{"compound": "CaY2IrO6", "space_group": "P21/c", "method": "DFT (r2SCAN)", "number of 4d electrons per yttrium atom in filled states": 1.2, "Y 4d-band center vs. VBM (occupied states) [eV]": -4.30, "number of 5d electrons per iridium atom in filled states": 6.7, "Ir 5d-band center vs. VBM (occupied states) [eV]": -3.53, "number of 2p electrons per oxygen atom in filled states": 5.0, "O 2p-band center vs. VBM (occupied states) [eV]": -3.88}
{"compound": "CLa3O2", "space_group": "Immm", "method": "DFT (r2SCAN)", "number of 2p electrons per oxygen atom in filled states": 4.8, "band center ε_2p − E_F of occupied O states [eV]": -4.67}
{"compound": "CsF6HfRb", "space_group": "P-31c", "method": "DFT (r2SCAN)", "number of 5p electrons per cesium atom in filled states": 6.0, "Cs 5p-band center vs. VBM (occupied states) [eV]": -3.93, "number of 4p electrons per rubidium atom in filled states": 6.0, "Rb 4p-band center vs. VBM (occupied states) [eV]": -6.42, "number of 5d electrons per hafnium atom in filled states": 1.5, "Hf 5d-band center vs. VBM (occupied states) [eV]": -1.76}
{"compound": "Al4Ga2O10", "space_group": "Pnnm", "method": "DFT (r2SCAN)", "number of 4s electrons per gallium atom in filled states": 0.5, "Ga 4s-band center vs. VBM (occupied states) [eV]": -5.84, "number of 4p electrons per gallium atom in filled states": 0.8, "Ga 4p-band center vs. VBM (occupied states) [eV]": -3.54, "number of 3p electrons per aluminum atom in filled states": 0.6, "Al 3p-band center vs. VBM (occupied states) [eV]": -3.43}
{"compound": "ZrTiFe4", "space_group": "F-43m", "method": "DFT (r2SCAN)", "number of 4d electrons per zirconium atom in filled states": 3.2, "band center ε_4d − E_F of occupied Zr states [eV]": -2.48, "number of 3d electrons per titanium atom in filled states": 2.8, "band center ε_3d − E_F of occupied Ti states [eV]": -1.98, "number of 3d electrons per iron atom in filled states": 6.8, "band center ε_3d − E_F of occupied Fe states [eV]": -2.65}
{"compound": "Ce4N3O", "space_group": "Cmmm", "method": "DFT (r2SCAN)", "number of 5d electrons per cerium atom in filled states": 1.6, "band center ε_5d − E_F of occupied Ce states [eV]": -2.82, "number of 4f electrons per cerium atom in filled states": 1.1, "band center ε_4f − E_F of occupied Ce states [eV]": -0.77, "number of 2p electrons per oxygen atom in filled states": 4.7, "band center ε_2p − E_F of occupied O states [eV]": -5.15}
{"compound": "Br4CeF2K2", "space_group": "C2/m", "method": "r²SCAN+rVV10", "number of 4p electrons per bromine atom in filled states": 5.4, "Br 4p-band center vs. VBM (occupied states) [eV]": -1.33, "number of 2p electrons per fluorine atom in filled states": 5.4, "F 2p-band center vs. VBM (occupied states) [eV]": -3.68}
{"compound": "Co3RuY2", "space_group": "P63/mmc", "method": "DFT (r2SCAN)", "number of 4d electrons per yttrium atom in filled states": 2.3, "band center ε_4d − E_F of occupied Y states [eV]": -2.36, "number of 3d electrons per cobalt atom in filled states": 7.7, "band center ε_3d − E_F of occupied Co states [eV]": -2.39, "number of 4d electrons per ruthenium atom in filled states": 7.5, "band center ε_4d − E_F of occupied Ru states [eV]": -2.14}
{"compound": "Ge5Pr2Rh3", "space_group": "Ibam", "method": "DFT (r2SCAN)", "number of 5d electrons per praseodymium atom in filled states": 2.3, "band center ε_5d − E_F of occupied Pr states [eV]": -2.65, "number of 4d electrons per rhodium atom in filled states": 8.4, "band center ε_4d − E_F of occupied Rh states [eV]": -2.84, "number of 4s electrons per germanium atom in filled states": 1.4, "band center ε_4s − E_F of occupied Ge states [eV]": -8.98}
{"compound": "Ba2PtBi3", "space_group": "Fmmm", "method": "r²SCAN+rVV10", "number of 6p electrons per bismuth atom in filled states": 3.8, "band center ε_6p − E_F of occupied Bi states [eV]": -2.34}
{"compound": "Sc12Ni6P", "space_group": "Im-3", "method": "DFT (r2SCAN)", "number of 3d electrons per scandium atom in filled states": 1.9, "band center ε_3d − E_F of occupied Sc states [eV]": -1.50, "number of 3d electrons per nickel atom in filled states": 8.9, "band center ε_3d − E_F of occupied Ni states [eV]": -2.22, "number of 3p electrons per phosphorus atom in filled states": 4.2, "band center ε_3p − E_F of occupied P states [eV]": -3.49}
{"compound": "Al2Cu3Zn2", "space_group": "R-3m", "method": "DFT (r2SCAN)", "number of 3d electrons per copper atom in filled states": 9.8, "band center ε_3d − E_F of occupied Cu states [eV]": -3.88, "number of 3d electrons per zinc atom in filled states": 10, "band center ε_3d − E_F of occupied Zn states [eV]": -7.81, "number of 3p electrons per aluminum atom in filled states": 2.7, "band center ε_3p − E_F of occupied Al states [eV]": -3.79}
{"compound": "In3Ir2SnSr2", "space_group": "Cm", "method": "DFT (r2SCAN)", "number of 5s electrons per tin atom in filled states": 1.4, "band center ε_5s − E_F of occupied Sn states [eV]": -7.61, "number of 5p electrons per tin atom in filled states": 2.9, "band center ε_5p − E_F of occupied Sn states [eV]": -3.03}
{"compound": "Cs2CrCl5·4H2O", "space_group": "C2/c", "method": "r²SCAN+U", "number of 1s electrons per hydrogen atom in filled states": 0.4, "H 1s-band center vs. VBM (occupied states) [eV]": -7.12, "number of 3p electrons per chlorine atom in filled states": 5.7, "Cl 3p-band center vs. VBM (occupied states) [eV]": -0.90}
{"compound": "Ba2Bi3Ga", "space_group": "Pmm2", "method": "r²SCAN+rVV10", "number of 5p electrons per barium atom in filled states": 6.0, "band center ε_5p − E_F of occupied Ba states [eV]": -14.16, "number of 4s electrons per gallium atom in filled states": 1.5, "band center ε_4s − E_F of occupied Ga states [eV]": -5.71, "number of 4p electrons per gallium atom in filled states": 2.3, "number of 6s electrons per bismuth atom in filled states": 1.8}
{"compound": "Sc4CuAl12", "space_group": "Im-3m", "method": "DFT (r2SCAN)", "number of 3d electrons per scandium atom in filled states": 2.1, "band center ε_3d − E_F of occupied Sc states [eV]": -2.16, "number of 3d electrons per copper atom in filled states": 9.7, "band center ε_3d − E_F of occupied Cu states [eV]": -4.84, "number of 3p electrons per aluminum atom in filled states": 2.3, "band center ε_3p − E_F of occupied Al states [eV]": -3.82}